r2SCAN meta-GGA run on Ta in Im-3m, off-center S on Ta's site (remark: not checked against measurements) finished: relative formation energy of S (most stable site = 0) = 0.65 eV
r²SCAN+rVV10 run on Ru(0001)-(2×2) with 0.25 ML of O in hcp sites, surface Ru atom (bonded to O and 9 Ru, and to 2 C and Ru of the adsorbate; 1.0 Å below the adsorbate-free surface's top heavy atom; one of 3 alike) beside intact adsorbed tricarbonyl(2,3-dimethylbutadiene)ruthenium, at a coverage of 0.99/nm² (remark: at best metastable, as a reacted form is lower) finished: bonded Ru–O distance = 2.04 angstrom, smallest bond length d(Ru–Ru) = 2.69 angstrom, longest Ru–Ru bond length = 2.81 angstrom, closest Ru–C contact distance to the adsorbate = 2.22 angstrom, Ru-C bond length to adsorbate (max) = 2.27 angstrom, distance from Ru to the bonded Ru atom of the adsorbate = 2.72 angstrom
r²SCAN+rVV10 run on MoOCl4 adsorbed on amorphous SiO2 with 2.1 OSiMe3 and 2.1 OH per nm², coverage 0.69 per nm², intact (remark: one small patch, and a learned potential made the glass; the surface is metastable, as it has a lower form) finished: minimum nonbonded Cl(ads)···H(surf) distance = 2.79 angstrom, largest change in Mo-Cl bond length on adsorption = 0.009 angstrom, largest change in Mo-O bond length on adsorption = -0.003 angstrom
optB88-vdW//rev-vdW-DF2 run on cyclo[C(CCH3)CCHCHCH]* + * → cyclo[C(CCH2)CCHCHCH]* + H* on NiAl(110) (Al/Ni-terminated) (remark: the same calculation in rev-vdW-DF2 missed its lab check) finished: reaction barrier measured from the adsorbed reactant = 0.73 eV
r2SCAN meta-GGA run on MoSi2 in #139, freestanding 0.78 nm thick membrane with (001) surface orientation, made, 6-atomic-layer slab, Si-terminated on both sides, unrelaxed spacing of 1.29 Å to the subsurface Mo layer finished: Fermi-level DOS per atom = 0.289 states/(eV atom)
r²SCAN+rVV10 run on trifluoroacetylacetone (enol) adsorbed on a free monolayer of MoS2, coverage 0.72 per nm², intact (remark: not checked against measurements) finished: electronic adsorption energy ΔE_ads, exothermic negative = -0.55 eV
harmonic transition-state theory on r²SCAN+rVV10//rev-vdW-DF2 run on the reaction Mo(acac)* + O* → Mo(CH3C(O)CHC(CH2)O)* + OH* on Mo(321), acac: acetylacetonate (remark: the same calculation in rev-vdW-DF2 missed its lab check on barriers; the barrier may be too low, as DFT didn't follow the whole path) finished: log10 of the forward rate constant in s⁻¹ at 200 °C, per site at unit coverages = 0.0, log10 of the forward rate constant in s⁻¹ at 300 °C, per site at unit coverages = 2.1, log10 of the forward rate constant in s⁻¹ at 400 °C, per site at unit coverages = 3.6, log10 of the backward rate constant in site⁻¹ s⁻¹ at 300 °C and unit coverages = 2.5
r2SCAN meta-GGA run on amorphous InGaZnO4 quenched at 3 K/ps, Zn atom (bonded to 4 O; 3.54 Å from the defect) at an O vacancy (charge +2; the missing O was bonded to 3 Ga; nearest metals Ga at 1.7 Å, Ga at 2.1 Å, Ga at 2.7 Å, Ga at 2.7 Å and In at 3.3 Å) (remark: such values missed their lab check; a learned potential made the glass; includes a lasting rearrangement of the glass) finished: nuclear quadrupole coupling constant C_Q of ⁶⁷Zn = -13.3 MHz, EFG asymmetry parameter η = 0.63
DD-RSH-CAM run on zinc-blende InAs in F-43m, Ge on As's site (remark: spin-orbit coupling matters here, and is left out; may be too deep; this method missed its lab check) finished: ε(0/-) − E_v = 0.25 eV, E_c − ε(0/-) = 0.29 eV; vs experiment: InAs (F-43m): defect level above the valence band = 14 meV (for Ge, acceptor, As site); InAs (zincblende, F-43m): defect level above the valence band = 0.014 eV (for Ge, shallow acceptor)
r²SCAN+rVV10 run on Sb-doped Pbcn Hf0.5Zr0.5O2 (12.5 cat.% Sb) with compensating O vacancies on 3.12% of O sites, zero pressure, one Hf14Zr14Sb4O62 SQS finished: effective coordination number of antimony = 4.9, mean interatomic distance from Sb to its bonded neighbors = 2.164 angstrom, effective coordination number of hafnium = 5.7, mean interatomic distance from Hf to its bonded neighbors = 2.077 angstrom, effective coordination number of zirconium = 5.7, mean interatomic distance from Zr to its bonded neighbors = 2.092 angstrom
PBE0-D3(BJ) run on gaseous Mg(hmds)2, hmds: bis(trimethylsilyl)amido finished: central-atom-to-ligand Mg-N distance = 1.919 angstrom, partial charge on the central Mg from IAO population analysis = 1.64 e, Bader charge of the central Mg atom = 1.71 e
r²SCAN+rVV10 run on polar orthorhombic Hf0.5Zr0.5O2 (space group Pca2₁), ε = -2% (biaxial), (111) film, Hf16Zr16O64 SQS supercell, uniform P reversal along the tetragonal-mediated path (remark: not checked against measurements) finished: switching barrier E_b = 54.4 meV per formula unit, P_s = ΔP/2 along the c axis = 58.0 μC/cm², projection of the spontaneous electric polarisation onto the film normal = 34.6 μC/cm²
r²SCAN on r²SCAN+rVV10 geometries run on (10-10) face of beta-Si3N4 bearing 4.5 NH2 and 4.5 NH species per square nanometre, C atom (in C6H18HfN3; bonded to 3 H and N; one of 6 alike) of the adsorbed product of the step N-H* + Hf(NMe2)4 → N-Hf(NMe2)3* + HNMe2, at a coverage of 0.76/nm² (remark: the product may have lower forms) finished: C Bader charge (ground state) = 0.40 e, final-state partial charge on C from Bader analysis, including the charge of the core hole = -0.75 e, number of electrons gained by the adsorbate on core-hole formation from Bader analysis, which overestimates the charge transfer = 0.09, spread of the C 1s initial-state shifts across like atoms (highest minus lowest) = 0.34 eV
B2GP-PLYP-D3(BJ)//ωB97X-D3(BJ) run on gas-phase EI fragmentation MoCl2 + e⁻ → [MoCl]⁺ + Cl + 2e⁻ (remark: not checked against measurements) finished: thermochemical threshold E_th(0 K) = 11.99 eV
r²SCAN + Boltzmann transport with a constant relaxation time run on NiBi3 in #62, crystal structure from r2SCAN, cell edges b, a, c in order of increasing length (remark: this method missed its lab check on Hall coefficients for a constant mean free path; without dispersion, so weakly bound layers or chains may lie too far apart; a component's sign depends on the scattering that is assumed; so anisotropic that a polycrystal's value can lie far from the mean) finished: normal Hall coefficient at 295 K (low field along a, negative for n-type conduction) = 2.48 ×10⁻¹⁰ m³/C, ordinary low-field Hall coefficient R_H for B ∥ b at 295 K (negative for electrons) = -2.03 ×10⁻¹⁰ m³/C, initial slope dρ_H/dB of the ordinary Hall resistivity at 295 K for B ∥ c (negative if electron-like) = 2.98 ×10⁻¹⁰ m³/C, direction-averaged ordinary low-field Hall coefficient R_H at 295 K (negative for electrons) = 1.14 ×10⁻¹⁰ m³/C
HSE06 on r²SCAN geometries run on In-Ga-Zn oxide (amorphous, 1:3:2 metal atomic ratio), H atom (neighbours Ga at 1.64 Å (which has 4 O), Zn at 1.76 Å (4 O); nearest O at 2.50 and 2.52 Å) at interstitial H (charge -1; as H on metal; nearest metals Ga at 1.6 Å, Zn at 1.8 Å, Ga at 3.0 Å, Ga at 3.3 Å and Zn at 3.4 Å) (remark: such values missed their lab check, which had only other elements; a learned potential made the glass; usually not the lowest form at this charge) finished: nuclear quadrupole coupling constant C_Q of ²H = 0.084 MHz, EFG asymmetry parameter η = 0.17
B3LYP-D4/C-PCM run on second intermediate in the aqueous cleavage of the Ge-N bond of Ge(OH)3-NHGe(OH)3 (a cluster model of the oxidised surface of a nitride of Ge) by H2O2 (keeping its O-O bond), 3 further explicit waters, etchant at 1 mol/L, associative path; at this point: adduct finished: Ge–N(leaving group) distance = 2.085 angstrom
r²SCAN+rVV10 run on polar orthorhombic (Pca21) ZrO2 with Y on 6.25% of the cation sites and compensating vacancies on 1.56% of the O sites, (111) film at -2% biaxial strain, one quasi-random Zr30Y2O63 cell, uniform polarization reversal with the polar and spacer layers swapping roles finished: transition-state cell volume normalised by the number of cation sites = 33.68 Å3, calculated band-gap energy (at the transition state) = 3.97 eV
rev-vdW-DF2//r²SCAN+rVV10 run on clean (111) facet of Cu, (cyclopentadienyl)tris(dimethylamido)hafnium adsorbed on a full inhibitor layer of HCOOH (bound by HCOOH → CHO2* + ½ H2; 6.7 per nm²), less one molecule per cell,, A = 1.48 nm² per cell (remark: not checked against measurements; the inhibitors move aside, over an unknown barrier) finished: adsorption energy of the intact molecule, negative when bound = -0.80 eV
r²SCAN with a full core hole run on In-Ga-Zn oxide (amorphous, 1:3:6 metal atomic ratio), O atom (neighbours Ga at 1.84 Å (which has 4 O), Zn at 1.89 Å (3 O), In at 2.06 Å (5 O); 2.56 Å from the defect) at an O vacancy (charge +2; the missing O was bonded to 1 In and 3 Zn; nearest metals Zn at 2.2 Å, In at 2.4 Å, Zn at 2.8 Å, Ga at 3.0 Å and Zn at 3.0 Å), spectral broadening 1 eV, measured ZnO peak used as the energy calibration standard (remark: such values missed their lab check; a learned potential made the glass) finished: O K-edge absorption onset at a cross section of 0.25 Mb = 532.26 eV, O K-edge XAS centroid (528–548 eV) = 538.48 eV, O K-edge XAS peak position (1st of 3 peaks) = 533.9 eV, O K-edge NEXAFS peak energy (2nd peak out of 3) = 537.2 eV, O K-edge absorption peak energy (3rd of 3 peaks) = 541.7 eV
ωB97M-V//ωB97X-D3(BJ) run on the gas-phase reaction Al(CH3CH(CH3)O)(CH3)2 + SiH3OH → Al(CH3CH(CH3)O)(OSiH3)(CH3) + CH4, second reactant: a molecular model of a lone silanol, in its smallest model; surface modeled: silica (remark: not checked against measurements) finished: ΔH of reaction at 298 K = -166.8 kJ/mol, reaction Gibbs energy Δ_rG at 100 °C and 1 bar = -149.9 kJ/mol, reaction Gibbs energy Δ_rG at 200 °C and 1 bar = -144.6 kJ/mol, reaction Gibbs energy Δ_rG at 300 °C and 1 bar = -139.0 kJ/mol, reaction Gibbs energy Δ_rG at 400 °C and 1 bar = -133.2 kJ/mol
ωB97M-V//ωB97X-D3(BJ) run on gaseous Ag(C2H4), name: (ethylene)silver finished: Ag 5s AO contribution to the ionized MO (vertical ionization) = 91 %, weight of the vertical-ionisation hole orbital outside the span of the occupied free-atom shells = 5 %, rms radius of the orbital vacated by ionization without geometry relaxation = 2.0 angstrom
r²SCAN+rVV10 run on bare TiN(100), reaction MoCl5 → MoCl4* + Cl*, 1.16 nm² cell (remark: not checked against measurements) finished: energy of the adsorbed products relative to the separated reactants = -6.79 eV
ωB97M-V//ωB97X-D3(BJ) run on gas-phase dissociation GaMe2(OCH2CF3) → GaMe2 + OCH2CF3 (remark: not checked against measurements) finished: bond dissociation energy D_0 = 4.29 eV